First-principles data

compound; symmetry; case; theory; remark; result
gas-phase dissociative electron attachment e⁻ + triaz → (CH3)2CHNNNC(CH3)2⁻ + H; -; parent molecule: the neutral radical of the 1,3-diisopropyltriazenido ligand; B2GP-PLYP-D3(BJ)//ωB97X-D3(BJ); not checked against measurements; reaction threshold energy from thermochemistry at 0 K 1.27 eV
gaseous [ZnMe(OEt)]2; -; -; PBE0-D3(BJ); -; "permanent electric dipole moment 0.34 D; highest occupied molecular orbital (HOMO) energy -7.12 eV; computed HOMO-LUMO separation 6.70 eV; zero-point vibrational energy (ZPVE) 556.6 kJ/mol; S°_298 575 J/(mol K); strongest IR band position (harmonic) 1142 cm^-1"
substitutional Sb on the Ta site in amorphous TaN; -; mean over sites; r2SCAN meta-GGA; "not checked against measurements; a learned potential made the glass; some hops don't start from their lowest state; only 2 sites gave a value; sites were chosen for an easy hop of the host's atom"; vacancy-mediated migration barrier into an adjacent Ta vacancy 0.33 eV
[Ta(SO₄)(OH)₃(H₂O)₂] species in an aqueous medium; -; "distorted octahedral, singlet, ligand bound by 1 sulfuryl O; ligand, in any protonation state: sulfate"; ωB97M-V/SMD//B3LYP-D4 with no outer waters; -; "IAO-derived charge on the tantalum atom 2.02 e; net charge on the SO₄ ligand from IAO population analysis -1.36 e; ⟨q_IAO⟩ of the OH ligands -0.32 e; mean IAO charge of the aqua ligands 0.15 e; maximum hydrogen IAO charge 0.445 e"
gaseous NbMe2; -; name: dimethylniobium; B2GP-PLYP-D3(BJ)//ωB97X-D3(BJ); "not checked against measurements; spin-contaminated"; EA_v 0.36 eV
hydroxylated α-cristobalite SiO₂(101) (4.9 OH/nm², single silanols); -; etch step (*O)3SiF + HF(g) + MeOH(g) → (*O)2SiF2 + *OH + CH3OH(g) (HF breaking the Si-O back bond, with MeOH as the proton's relay), 1.63 nm² cell; r2SCAN+rVV10; not checked against measurements; "E_coads (both molecules before reaction, negative when bound) -1.50 eV; ΔE (separated reactants → separated products) 0.11 eV; reaction energy ΔE at the most favourable site found (isolated reactants to isolated products) -0.46 eV; relative energy of the adsorbed product state (separated reactants = 0) -0.54 eV"
the aqueous reaction H2O + Al(OH)2(OAlF2(H2O))(H2O) → AlF2(OH)(H2O) + Al(OH)3(H2O); -; undissociated molecules at 1 mol/L in pure water, no explicit solvent; PBE0-D3(BJ)/SMD//B3LYP-D4; checked against only a few measurements; reaction free energy at 25 °C 41.6 kJ/mol
a-In–Ga–Zn–O with cation ratio In:Ga:Zn = 1:1:4; -; "Zn atom (neighbours O at 2.07, 2.10, 2.13 and 2.27 Å; H at 1.67 Å; nearest metal In at 2.80 Å; 1.67 Å from the defect) at an O vacancy holding one H (charge -1; as H on metal; the missing O was bonded to 1 In and 3 Zn; nearest metals Ga at 1.5 Å, In at 1.8 Å, Zn at 2.5 Å, Zn at 2.6 Å and Zn at 3.3 Å)"; r2SCAN meta-GGA; "such values missed their lab check; a learned potential made the glass; metals trap two of the electrons, and in HSE06 such forms are almost never as stable as charge +1"; "⁶⁷Zn quadrupole coupling constant (C_Q) -16.9 MHz; η_Q 0.77"
elementary step *CH₃Cl → *CH₃ + *Cl on the Si/Ti-terminated (131) facet of TiSi₂ (C54 structure, a < b < c); -; -; optB88-vdW//rev-vdW-DF2; not checked against measurements; surface reaction energy ΔE, each adsorbate in its own cell -1.84 eV
gaseous Ir(thd)⁺; -; doublet, cation of: (2,2,6,6-tetramethyl-3,5-heptanedionato)iridium; ωB97X-D3(BJ); -; "Hirshfeld charge of the iridium atom 0.66 e; Hirshfeld charge on the 2,2,6,6-tetramethyl-3,5-heptanedionato ligand 0.34 e; Hirshfeld spin on Ir 0.99; Hirshfeld spin population on the 2,2,6,6-tetramethyl-3,5-heptanedionato ligand 0.01"
O-vacancy defect near the interface of an amorphous SiO₂ film on amorphous InGaZnO₄ (model #2); -; 5.7 Å into the amorphous SiO2 from interface 1, at a site bonded to 2 Si; TASK; "one site in one model; the same calculation in HSE06 missed its lab check"; trap energy E_T − E_V for the +2/0 transition, with respect to the a-InGaZnO₄ valence band 1.14 eV
an isolated pair of neutral Sb and Ir atoms; -; lowest electronic state found, relative to the separate atoms; scalar-relativistic r2SCAN; not checked against measurements; "pair interaction energy at an interatomic distance of 0.4 Å 8503.2 eV; pair interaction energy at an interatomic distance of 0.45 Å 5909.5 eV; pair interaction energy at an interatomic distance of 0.5 Å 4246.6 eV; pair interaction energy at an interatomic distance of 0.6 Å 2351.3 eV; pair interaction energy at an interatomic distance of 0.7 Å 1352.2 eV; pair interaction energy at an interatomic distance of 0.8 Å 799.2 eV"
TiO₂:La (rutile, 4 La_Ti + 2 V_O in 8 f.u.); -; lowest arrangement found, stress-free, space group Cc, the ideal rutile cell's axes a ≤ b; DFT (PBEsol); "not checked against measurements; the rutile cell is probably only metastable; the rutile cell is partly reconstructed"; "lattice parameter a 4.841 Å; unit cell parameter b 4.841 Å; cell length c 3.312 Å; volume per formula unit 38.48 Å³; max. cell-angle deviation from 90° 7.2 degrees"
H-passivated Si₀.₅Ge₀.₅(100)-2×1 surface with one H atom per dimer atom; -; band of the Ge-H stretch of GeH bonded to Ge and two Si (2 modes per cell), 1.2 nm² cell; r2SCAN+rVV10; "not checked against measurements; this method's intensities are noisy on Si and Ge, and weak ones by twofold or more; one random arrangement of the alloy"; out-of-plane IR intensity per cell 21 km/mol
(1 1 1) antiphase boundary with Os excess and displacement vector 1/2[1 1̄ 1] in CsCl-structured OsAl; -; -; RPBE; not checked against measurements; γ_APB at μ_Al = μ_Al(elemental) 1.497 J m-2
HCHO(ads) → HCO(ads) + H(ads) on HfN(100) with mixed Hf/N termination; -; -; r2SCAN+rVV10//rev-vdW-DF2; "the same calculation in rev-vdW-DF2 missed its lab check; the program warned about an electronic state"; "energy barrier for the surface reaction from the adsorbed initial state 1.13 eV; apparent activation barrier, referenced to the gas-phase reactant -1.75 eV"
pair of neutral Ga and Xe atoms in vacuum; -; lowest electronic state found, the interaction energy over the bare nuclei's repulsion; scalar-relativistic r2SCAN; not checked against measurements; "screening function of the repulsive pair potential at 2.2 Å 0.000231; screening function of the repulsive pair potential at 2.4 Å 0.000124; screening function of the repulsive pair potential at 2.6 Å 6.29e-05; screening function of the repulsive pair potential at 2.8 Å 2.84e-05; screening function of the repulsive pair potential at 3 Å 9.79e-06; screening function of the repulsive pair potential at 3.25 Å -1.19e-06"
(221)/[11̄0] symmetric tilt GB of rutile SnO₂; -; -; r2SCAN meta-GGA; "from thin grains and few k-points, so it can be tenths of an eV off; the two grains' band edges are offset, which narrows the gap"; "highest occupied level minus bulk valence band maximum 0.23 eV; lowest unoccupied level relative to the bulk CBM -0.11 eV"
a-In-Ga-O (cation ratio In:Ga = 1:5); -; "O atom (bonded to 3 Ga; 3.79 Å from the defect) at an O vacancy (charge 0; the missing O was bonded to 3 Ga; nearest metals Ga at 1.5 Å, Ga at 1.8 Å, Ga at 2.1 Å, Ga at 3.2 Å and Ga at 3.5 Å)"; r2SCAN meta-GGA; "such values missed their lab check; a learned potential made the glass"; "¹⁷O quadrupole coupling C_Q (eQV_zz/h) 4.93 MHz; η_Q 0.39"
P42/nmc tetragonal HfO₂:(La,F), La on 12.5% of cation sites, F on 6.25% of anion sites; -; stress-free, one quasi-random Hf28La4O60F4 cell; HSE06 on r2SCAN+rVV10 geometries; "the same calculation in r2SCAN+rVV10 missed its lab check; the tetragonal cell is distorted, and is tetragonal only on average"; ΔE relative to the polar Pca2_1 phase 14.4 meV per formula unit
(110) CuCl; -; reaction Cu* + Cl* + CH3COOH(g) → Cu vacancy + Cu(CH3COO)(g) + HCl(g) at a top Cu atom (originally bonded to 3 Cl), 1.60 nm² cell; RPBE//r2SCAN+rVV10; "r2SCAN+rVV10 missed its lab check on which materials etch; the whole slab distorted, so it may not be the real surface"; net reaction energy per atom removed 2.49 eV
the reaction RuF5(g) + 5/3 NH3(g) → Ru(s) + 5/6 N2(g) + 5 HF(g); -; -; RPBE//rev-vdW-DF2; this method missed its lab check, putting depositions too far uphill; "electronic reaction energy ΔE_r -2.82 eV; Gibbs free energy change at 200 °C for gaseous reactants and products each at 1 bar -4.91 eV; Gibbs free energy change at 300 °C for gaseous reactants and products each at 1 bar -5.30 eV; Gibbs free energy change at 400 °C for gaseous reactants and products each at 1 bar -5.70 eV"
gas-phase reaction IrH(PF3)4 → Ir(PF3)4 + H; -; -; RPBE//PBE0-D3(BJ); not checked against measurements; reaction enthalpy at 298 K 308.2 kJ/mol
aqueous [Pt(NH₃)₄]²⁺ ion; -; square planar, singlet; B3LYP-D4/C-PCM with no outer waters; -; harmonic wavenumber of the highest-frequency mode 3534 cm^-1
gaseous Ru(CO)3(thf); -; name: tricarbonyl(tetrahydrofuran)ruthenium; ωB97M-V without VV10//ωB97X-D3(BJ); not checked against measurements; static isotropic electronic polarizability α_iso 20.3 Å³
H₃O⁺-assisted Si–O bond scission of Si(OH)₃-OH by aqueous H₃PO₄; -; 3 further explicit waters, etchant at 1 mol/L, its parts already together, associative path; ωB97M-V/SMD//B3LYP-D4; this method missed its lab check; "largest free energy barrier at 25 °C measured from the reactants or any preceding minimum 48.1 kJ/mol; log₁₀(k_TST/s⁻¹) per bond (25 °C, [preassociated etchant] = 1 M) 4.4"
CH₃N(C)CH₂CH₂N(C)CH₃(ads) → CH₃N(C)CH₂CH₂N(C)CH₂(ads) + H(ads) on CoAl(110) with mixed Al/Co termination; -; -; r2SCAN+rVV10//rev-vdW-DF2; "not checked against measurements; the slab's lower magnetic state isn't used"; surface reaction energy ΔE, each adsorbate in its own cell 0.30 eV
Cu₂O(100) with 5.6 bridging OH per 100 Å² (model for the native oxide on copper); -; inhibitor layer of bis(dimethylamino)dimethylsilane (bound by SiMe2(NMe2)2 + H* → SiC4H12N* + C2H7N), 1.43 nm² cell, 0.7 molecules per nm²; r2SCAN+rVV10; -; "absolute energy of the slab's highest occupied level (vs. vacuum) -3.91 eV; conduction band minimum of the slab relative to vacuum -2.76 eV"
a-In-Zn-O (cation ratio In:Zn = 1:3); -; "Zn atom (neighbours O at 1.95, 1.96, 2.04 and 2.25 Å; nearest metal Zn at 2.64 Å; 1.75 Å from the defect) at an O vacancy (charge +1; the missing O was bonded to 2 In and 1 Zn; nearest metals Zn at 1.8 Å, In at 2.2 Å, In at 2.3 Å, Zn at 3.2 Å and Zn at 3.3 Å)"; HSE06 on r2SCAN geometries; "not checked against measurements; a learned potential made the glass; it may ionize in a larger cell; the isotropic part lacks core polarization; this form is never the stable one in HSE06"; "a_iso(⁶⁷Zn) 14.4 MHz; smallest-magnitude principal component of the zinc-67 hyperfine interaction 10.1 MHz; intermediate-magnitude principal value of the ⁶⁷Zn hyperfine tensor 13.3 MHz; zinc-67 principal hyperfine parameter A of largest magnitude 19.9 MHz"
a-In–Ga–Zn–O with cation ratio In:Ga:Zn = 10:1:1; -; O atom (bonded to 4 In at 2.17 to 2.27 Å), defect-free, quenched sample 4; r2SCAN with semicore states; "such values missed their lab check; a learned potential made the glass"; ¹⁷O quadrupole coupling C_Q (eQV_zz/h) 2.94 MHz
bare RuAl(110); -; C atom (bonded to 3 H and Al) of intact adsorbed AlMeCl2, coverage 1.00 per nm²; PBEsol ΔSCF on r2SCAN+rVV10 geometries; "its lab check passed, but had no case like this; at best metastable, as a reacted form is lower"; C 1s XPS peak position on a Fermi-referenced binding-energy scale calibrated with one measured line 283.06 eV
4H-SiC; P63mc; Ru on C's site, on the 2a site with 4 Si neighbours at a mean 1.89 Å, with the pure elements as reservoirs; r2SCAN with HSE06 band edges; "not converged with the cell's size; not checked against measurements"; "energy of defect formation with the Fermi level at the gap centre 5.18 eV; thermodynamically stable charge state at E_F = E_VBM + E_g/2 0.00 e"